Calculated properties

Task: estimate the r²SCAN result for Ru3Ga2Ge (Cmmm).
Answer: volume 14 Å³ per atom

Task: estimate the r²SCAN+rVV10 result for Ba2TaS4 (I4/mmm).
Answer: energy of formation -1.9 eV per atom